Crystal, Symmetry, System, Functional, Remark, Result
PbCdMgO4, Imma, -, DFT (LDA), doubtful, density of states within about 0.4 eV of the Fermi level 0.063 states/eV per atom
Cu6Co6Zr2P7, Pm, -, DFT-r2SCAN, -, density of states within about 0.4 eV of the Fermi level 0.469 states/eV per atom; spin polarisation near the Fermi level -7.89 %; largest spin moment on one atom 0.939 μB
Pd2SrGe2, I4/mmm, "substitutional Ga on the Ge site (Ga_Ge), 1 in every 10 substituted", DFT-r2SCAN, -, density of states within about 0.4 eV of the Fermi level 0.512 states/eV per atom
CrGe2S3, Immm, -, SCAN, -, density of states within about 0.4 eV of the Fermi level 0.254 states/eV per atom; spin polarisation near the Fermi level 98.27 %; largest spin moment on one atom 3.762 μB
α-Zr, P63/mmc, "neutral H interstitial (H_i), simulation box of 36 atoms", DFT-PBE, -, density of states within about 0.4 eV of the Fermi level 1.071 states/eV per atom
orthorhombic NiTiSi, Pnma, -, DFT (LDA), -, density of states within about 0.4 eV of the Fermi level 0.565 states/eV per atom
MoN, P63/mmc, "neutral Mo vacancy (site 2 of 2), 32-atom cell", DFT-r2SCAN, -, density of states within about 0.4 eV of the Fermi level 0.374 states/eV per atom
TiZrSe2Te2, P2/m, "at a (001) biaxial strain of -0.8%, indices referred to the ordered structure's axes", PBE+D3(BJ), -, density of states within about 0.4 eV of the Fermi level 0.349 states/eV per atom